With DFT (LDA), we obtain for LiPbCoH$_6$ (No. 156) (remark: doubtful: it includes the strain energy of another functional's geometry) an energy of formation of -0.2 eV/atom.
Calculations on Pb$_2$Zn$_3$S$_5$ (No. 160) (at a pressure of 4.5 GPa) with optB88-vdW yield a volume of 24 Å³/atom.
With vdW-DF-C09, we obtain for In$_2$NiAu$_3$Sn$_3$ (No. 156) a volume of 23 Å³/atom.
Calculations on Ti$_4$CrN$_5$ (No. 139) with hybrid DFT (HSE06) yield a computed band gap of 0.0 eV.